We ran GFN1-xTB (tight binding) on Si4GeSn3 (P3m1, trigonal) (under biaxial strain of +1.6% in the (0001) plane) and found that its E_strain is 4.406 meV/atom and its direction-averaged in-plane stress σip (positive for tension) is 1.719 GPa.